First-principles data

1. Mg₂InN (magnesium indium nitride), thin (112̄0)-oriented layer, ca. 8 Å thick, in the ordered crystal's own setting: HSE work function Φ 3.81 eV
2. Pd₇Te (palladium telluride) (Fm3̄m), neutral Pd_Te, 32 atoms/cell: HSE density of states within about 0.4 eV of the Fermi energy 1.032 states/eV per atom
3. ZrAgZn2 (Fm-3m), (110) surface, 6.8 Å film: r2SCAN+SOC work function Φ 4.30 eV
4. Al₄BN₂As₃ (Cm): GGA-PBEsol a 6.024 Å, length of lattice vector b 3.458 Å, unit cell dimension c 15.09 Å, D_calc 3.962 g cm⁻³, mean NN distance 2.016 Å, avg. NN distance (Al) 2.085 Å
5. Hf3ZrS6Se2 (P3m1), neutral S vacancy (site 3 of 6), 48-atom cell: r2SCAN+D3(BJ) (remark: doubtful: the moment doesn't fit the electron count, so bands are partly filled on this k-mesh) total magnetic moment per cell 1.672 μ_B, largest single-site spin moment (m_max) 0.171 μ_B
6. RbNa2Bi (Pmmn), (100) surface, 10.9 Å film: HSE specific surface energy 0.31 J/m2
7. trigonal GST-147, Pd_Sb (site 2 of 2), 1 of 16 replaced: MACE-MPA-0 (machine-learned potential) (remark: doubtful: it includes the strain energy of another functional's geometry) ΔE_sub -0.04 eV
8. Zr₂Sn₃S₅Se₅ (P3m1), Br_S (site 3 of 5), 1 of 15 replaced: HSE06+D3(BJ) (remark: doubtful) calculated largest gap near E_F 0.791 eV, total magnetic moment per cell 0.500 μ_B, largest single-site spin moment (m_max) 0.099 μ_B
9. Ag₃PSe₄ (P4̄3n), neutral Oᵢ, 32-atom supercell, referenced to the pure elements: MS-PBEl (remark: doubtful: it includes the strain energy of another functional's geometry) formation energy 1.24 eV
10. IrAl3 (P63/mmc), Pt substituting for Ir, 25% Pt: GGA-PBEsol density of states within about 0.4 eV of the Fermi energy 0.218 states/eV per atom
11. Ti5Ru6Sb (Immm), (001) surface, 19.6 Å film: HSEsol calculated bandgap 0.00 eV
12. molybdenum dinitride(112̄0) surface (P6̄m2), film thickness 14.4 Å: r²SCAN mean NN distance 1.602 Å, slab thickness between the outermost nuclei 13.02 Å, shortest nearest-neighbor distance 1.314 Å
13. SmRuGe (samarium ruthenium germanide) (P4/nmm): GGA-PBEsol density of states within about 0.4 eV of the Fermi energy 3.021 states/eV per atom, spin polarization ratio near the Fermi energy 86.26 %, largest single-site spin moment (m_max) 5.486 μ_B
14. Ba4N2FBr (C2/m): r²SCAN V/N 26.0 A^3/atom
15. Sc₂Ir₃Rh₃B₄ (scandium iridium rhodium boride) (P2/m), Pt_Ir (site 1 of 2), 1 of 6 replaced: r2SCAN+rVV10 density of states within about 0.4 eV of the Fermi energy 0.357 states/eV per atom
16. lead sesquioxide (Pnma): HSE calculated minimum direct band gap 1.304 eV
17. ScZr3In3, (0001) film, about 12 Å thick (on the ordered crystal's own axes), with Al for the outermost In: GGA-PBEsol work function Φ 3.92 eV
18. Mg-Pt-Ag compound Mg₃Pt₁₂Ag (P4/mmm), neutral Mg_Pt (site 3 of 5), 32 atoms/cell: r²SCAN average outward breathing displacement of the defect's nearest neighbours -0.013 Å, displacement d_max of the most displaced host atom 0.044 Å
19. CdHg₃S₂SeTe (Amm2): r2SCAN+D3(BJ) (remark: doubtful: it includes the strain energy of another functional's geometry) formation enthalpy -0.31 eV per atom
20. Ca₂CdO₃ (calcium cadmium oxide) (P3̄m1), (101̄0) surface, film thickness 5.9 Å: DFT-LDA ionisation energy 4.90 eV
21. La3ScO6 (Amm2), (010) surface, 4.7 Å film: HSE12s+SOC (remark: doubtful: the cell's symmetry or starting geometry may have kept it from a lower structure) calculated bandgap 2.17 eV
22. Mg5Zn3O8 (P3m1), neutral Mg vacancy (site 2 of 5), 48-atom cell: r²SCAN average outward breathing displacement of the defect's nearest neighbours 0.167 Å, displacement d_max of the most displaced host atom 0.222 Å
23. rhombohedral nickel carbide: r²SCAN V/N 9.6 A^3/atom
24. CuIrS2 (P2/m): MACE-MPA-0 (machine-learned potential) formation enthalpy -0.25 eV per atom